Simulation summary

O2 interstitial in amorphous In-Ga oxide with a cation ratio of In:Ga = 3:1, charge -2, as a peroxide ion, with O bonded to In at 2.14 Å, In at 2.20 Å, and O bonded to In at 2.14 Å, In at 2.31 Å by r2SCAN (remark: a learned potential made the glass) -> distance between the two bonded oxygen atoms 1.474 angstrom, largest harmonic vibrational wavenumber with only the defect atoms free to move 905 cm-1, mean Bader charge on those oxygen atoms -0.70 e
dissociative attachment process e + SF3Br → F + SF2Br⁻ in the gas phase by PBE0-D3(BJ)//ωB97X-D3(BJ) (remark: not checked against measurements) -> thermochemical threshold at 0 K 0.16 eV
an isolated pair of neutral Mg and K atoms, lowest electronic state found, spin-unrestricted by scalar-relativistic r2SCAN -> net unpaired electron count at an internuclear distance of 0.4 Å 1, net unpaired electron count at an internuclear distance of 0.45 Å 3, net unpaired electron count at an internuclear distance of 0.5 Å 3, net unpaired electron count at an internuclear distance of 0.6 Å 3, net unpaired electron count at an internuclear distance of 0.7 Å 1, net unpaired electron count at an internuclear distance of 0.8 Å 1
B4 ZnO, Mn_Zn, charge +1, spin 2, about Cs symmetry, nucleus: Zn with 4 O at 1.95 to 2.00 Å, 3.32 Å from the atom with the most spin, mean of 2 alike by DD-PBE0 on HSE06 geometries (remark: the isotropic part lacks core polarization) -> a_iso(⁶⁷Zn) 1.91 MHz, Zn-67 anisotropic HFCC A_dip (A∥ = A_iso + 2A_dip) 0.21 MHz
parallel bilayer of SnSe2 on GaSe in AbbA AbC stacking, site order bottom to top, uppercase = anion, coherently strained layers by r2SCAN+rVV10 (remark: not checked against measurements) -> E_rel vs. AbbA BcA stacking 71.70 meV per unit cell, interlayer distance between facing atomic planes 3.900 angstrom, Δφ (electrostatic potential in vacuum, above minus below) -44.1 mV
(111) face of bare copper, ordered monolayer of the phosphonic acid C10H6F17O3P (R-PO(OH)2 → RPO3H* + ½ H2, R = 1H,1H,2H,2H-perfluorodecyl), Γ = 3.64 molecules nm⁻², 2/cell by optB88-vdW on rev-vdW-DF2 geometries (remark: not checked against measurements; noisy by about 0.05 eV) -> bare-substrate work function 5.06 eV
underdense amorphous InGaZnO4 of density 5.53 g/cm³, O atom (bonded to 1 In, 1 Ga and 1 Zn; 1.81 Å from the defect) at interstitial H (charge +1; as a hydroxyl; nearest metals In at 2.6 Å, In at 2.6 Å, Ga at 2.8 Å, Zn at 3.1 Å and In at 3.1 Å) by HSE06 on r2SCAN geometries (remark: such values missed their lab check; a learned potential made the glass; includes a lasting rearrangement of the glass) -> C_Q(¹⁷O) -4.84 MHz
NH3 adsorbed on bare β-Si3N4(10-10), coverage 0.76 per nm², intact by r2SCAN+rVV10 -> surface distortion energy 0.40 eV, deformation energy of the adsorbate 0.01 eV, interaction term of the adsorption energy, with adsorbate and surface in their deformed geometries -2.60 eV, non-local van der Waals contribution to the adsorption energy -0.12 eV, ΔZPVE upon adsorption 0.15 eV, highest harmonic wavenumber of the adsorbate 3517 cm-1
gaseous BiF by ωB97M-V//PBE0-D3(BJ) (remark: spin-orbit coupling is treated only roughly) -> electronic ground-state spin multiplicity 3
Au [Fm-3m] by r2SCAN + spin-orbit coupling + Boltzmann transport -> phonon-limited electron mean free path at 295 K, calculated as ρλ divided by the phonon-limited resistivity 26.1 nm, current-weighted electron MFP at 295 K 27.0 nm
bare TiN(100), reaction ZrCl4 → ZrCl3* + Cl* at a full inhibitor layer of butanethiol (bound by BuSH → C4H9S* + ½ H2; 5.6 per nm²), less one molecule per cell,, 1.78 nm² cell by r2SCAN+rVV10 (remark: an unconfirmed saddle; the inhibitors move aside, over an unknown barrier; the reference layer relaxed to a lower form) -> q_Bader of the reacting Zr atom at the transition state 2.17 e, q_Bader of the reacting Cl atom at the transition state -0.64 e
N<sub>2</sub>H<sub>4</sub> adsorbed on the Mo (110) facet by optB88-vdW//rev-vdW-DF2 (remark: the same calculation in rev-vdW-DF2 missed its lab check on binding energies) -> harmonic Gibbs free energy of adsorption at 10 Pa and 200 °C -0.42 eV, harmonic Gibbs free energy of adsorption at 10 Pa and 300 °C -0.17 eV, harmonic Gibbs free energy of adsorption at 10 Pa and 400 °C 0.09 eV
gaseous PO2I, name: iododioxophosphorus by ωB97M-V//ωB97X-D3(BJ) -> I-centred 5p character of the orbital holding the additional electron in the structurally relaxed anion 29 %, O-centred 2p character of the orbital holding the additional electron in the structurally relaxed anion 27 %, P-centred 3s character of the orbital holding the additional electron in the structurally relaxed anion 21 %, P-centred 3p character of the orbital holding the additional electron in the structurally relaxed anion 15 %, residual weight of the relaxed anion's extra-electron orbital after projecting out the occupied free-atom shells 7 %, r_rms of the extra electron's orbital in the relaxed anion 2.1 angstrom
atomic hydrogen adsorbate on unpassivated InAs(110), surface coverage 0.64 /nm² by r2SCAN+rVV10 -> shortest H(adsorbate)-As(surface) bond length 1.51 angstrom
a free-standing (001) film of 6 cation layers cut from polar orthorhombic (Pca21) Hf0.5Zr0.5O2, polar axis c, Hf and Zr in alternate planes, 1×2 cell, with 2 × (OH⁻ added on the positive face and H⁺ added on the negative face), doped with 1 Sr for Hf and 1 O vacancy per 53 Å² cell, dopants in the outermost cation layer at the polarization's positive face by LDA on r2SCAN+rVV10 geometries (remark: not checked against measurements; includes a lasting rearrangement of the host) -> E_sol (from rock-salt SrO, releasing m-HfO2) -1.285 eV per Sr
diamond cubic Si [Fd-3m], vacancy of Si next to interstitial O, in its lowest form at each charge by HSE06 -> defect level E(+1/0) − Ev, hydrostatic strain with ΔV/V₀ = +1.5% 0.131 eV, Fermi level above EV at which the stable charge state changes between +1 and 0, for the lowest-energy defect orientation at +1% strain under uniaxial stress along [110] 0.015 eV
gaseous Hf(OSi(CH3)(OSiH3)2)Cl3 by ωB97X-D3(BJ) -> electric dipole magnitude 2.62 D
carbon-depositing step CHCC* → CHC* + C* on the (10-11) face of ruthenium by harmonic transition-state theory on r2SCAN+rVV10//rev-vdW-DF2 (remark: the same calculation in rev-vdW-DF2 missed its lab check on barriers) -> lg(k_fwd/s⁻¹) at 200 °C 4.2, lg(k_fwd/s⁻¹) at 300 °C 5.7, lg(k_fwd/s⁻¹) at 400 °C 6.8, log10 kb (s⁻¹ per site, unit coverages) at 300 °C -3.3
oxygen interstitial (O_i) in amorphous In-Ga oxide with In:Ga = 1:1, site with a peroxo group for q = 0, binding Ga (1.90 Å) and two In (2.18, 2.53 Å) through one O, and two In (2.13, 2.43 Å) through the other by r2SCAN (remark: a learned potential made the glass; not checked against measurements, and a related check on crystals missed; a single hole may be bound too weakly; one site in one model) -> (0/-) defect level below the bottom of the conduction band 0.78 eV, (-/2-) defect level below the bottom of the conduction band 0.91 eV, (0/-) defect level above the top of the valence band 0.70 eV, (-/2-) defect level above the top of the valence band 0.57 eV
free-standing h-BN monolayer with one B vacancy and one Ir adatom, at 4% biaxial tensile strain by rev-vdW-DF2 on r2SCAN+rVV10 geometries (remark: the same calculation in r2SCAN+rVV10 missed its lab check) -> maximum binding energy over all sites, relative to the free atom (positive = bound) 9.85 eV, ETS − E_free atom for penetration through the sheet -8.76 eV, energy relative to an adatom on the pristine sheet at its deepest site -8.28 eV, energy at the through-sheet saddle point with respect to an adatom on the defect-free sheet -7.18 eV
the gas-phase reaction [Mo(OMe)4]2 → 2 Mo(OMe)4 by a collision-limit estimate on PBE0-D3(BJ) (remark: not checked against measurements; a ground state's spin is unsure) -> log10 of an upper bound on the high-pressure rate constant in s⁻¹ at 200 °C -1.7, log10 of an upper bound on the high-pressure rate constant in s⁻¹ at 300 °C 1.8, log10 of an upper bound on the high-pressure rate constant in s⁻¹ at 400 °C 4.2
oxygen vacancy near the a-HfO2/a-InGa3Zn2O8 interface, 1.7 Å into the amorphous InGa3Zn2O8 from interface 2, total charge +1, reaction: H in the O vacancy → the vacancy + H on a nearby anion by HSE06 (remark: one path at one site in one model; more than one step, with one saddle converged; not checked against measurements) -> activation barrier in the forward direction 1.21 eV, back-reaction barrier, Eb,rev 1.56 eV
wz-AlN:Sr,Ti with 25% Sr and 25% Ti as percentages of all cation sites, zero pressure, one Al24Sr12Ti12N48 SQS by r2SCAN+rVV10 -> ε11^S (static, ⊥ c) 12.14, κ33 (static, fixed strain) 14.76
otherwise H-saturated 4H-SiC(11-20), reaction CH3* + H* → CH4(g) (recombinative desorption) at two bonded surface atoms (Si-CH3 and C-H), A = 1.07 nm² per surface cell by transition-state theory on HSE06-D3(BJ)//r2SCAN+rVV10 (remark: r2SCAN+rVV10 missed its lab check on barriers) -> common logarithm of the reaction rate constant over the barrier (s⁻¹) at T = 1100 °C 1.2, common logarithm of the reaction rate constant over the barrier (s⁻¹) at T = 1350 °C 3.2, common logarithm of the reaction rate constant over the barrier (s⁻¹) at T = 1600 °C 4.6
gas-phase dissociative electron attachment e⁻ + AcOMe → CH3C(O)OCH2 + H⁻, parent molecule: methyl acetate by r2SCAN-D4//ωB97X-D3(BJ) (remark: not checked against measurements; a structure keeps a stray imaginary mode) -> thermochemical threshold at 0 K 3.28 eV
LiTaO3 [R3c], structure type LiNbO3, uniaxial strain ⊥ (0001), laterally clamped by r2SCAN (remark: past the first instability in r2SCAN) -> lowest phonon frequency at 12% tensile strain (small-supercell wavevectors, translational modes excluded, negative if imaginary) 2.47 THz, lowest phonon frequency at 16.8% tensile strain (small-supercell wavevectors, translational modes excluded, negative if imaginary) 0.52 THz
ZnF2(110) surface, reaction Zn* + 2 F* + 2 CO(g) → Zn vacancy + ZnF2(CO)2(g) at a top Zn atom (originally bonded to 5 F), surface area of 1.65 nm² per cell by ωB97M-V//r2SCAN+rVV10 (remark: not checked against measurements) -> overall ΔE per removed atom 3.49 eV
the gas-phase reaction ZrCp2Cl2 → ZrCp2Cl + Cl by r2SCAN-D4//PBE0-D3(BJ) (remark: not checked against measurements) -> heat of reaction, ΔH, at 298 K 426.4 kJ mol⁻¹
MgO [Fm-3m], O_i, defect charge of 0 by r2SCAN (remark: such values missed their lab check) -> initial-state chemical shift of the oxygen 1s binding energy for one atom 0.0 Å from the centre of the defect, referenced to the perfect lattice 1.62 eV, initial-state chemical shift of the oxygen 1s binding energy for one atom 1.4 Å from the centre of the defect, referenced to the perfect lattice 1.62 eV, O 1s core-electron binding energy shift ΔCEBE referenced to defect-free bulk (initial-state model, mean of 3 atoms at a distance of 2.5 Å from the defect centre) -0.23 eV, O 1s core-electron binding energy shift ΔCEBE referenced to defect-free bulk (initial-state model, mean of 4 atoms at a distance of 3.0 Å from the defect centre) 0.09 eV, O 1s core-electron binding energy shift ΔCEBE referenced to defect-free bulk (initial-state model, mean of 3 atoms at a distance of 3.7 Å from the defect centre) -0.23 eV
Br⁻ formation from gaseous PH2Br by electron-induced ion-pair dissociation, leaving PH2⁺ by r2SCAN-D4//ωB97X-D3(BJ) (remark: not checked against measurements) -> thermochemical threshold at 0 K 9.53 eV
clean (110) surface of tungsten, surface W atom (bonded to H and 10 W; level with the adsorbate-free surface's top heavy atom; one of 2 alike) beside reacted Hf(NMe2)4 (split into C8H23HfN4 (on W) and H (on W)), at a coverage of 0.88/nm² by r2SCAN on r2SCAN+rVV10 geometries (remark: other products may be lower) -> Bader effective charge of tungsten in the ground state 0.11 e, final-state partial charge on W from Bader analysis, including the charge of the core hole -0.48 e, CLS_max − CLS_min for W 4f7/2 over like atoms (initial state) 0.05 eV
monoclinic (P21/c) ZrO2 with Y on 12.5% of the cation sites and compensating vacancies on 3.12% of the O sites, with the dopants filling adjacent cation planes in turn, normal to the polar phase's b axis, stress-free, Zr28Y4O62 cell by r2SCAN -> direction-averaged clamped-strain static permittivity 19.7, ε∞ (mean) 4.69, minimum principal static dielectric constant (clamped, constant strain) 17.0, ε2^S (static, ε1^S ≤ ε2^S ≤ ε3^S, principal values) 20.8, maximum principal static dielectric constant, strain-clamped 21.3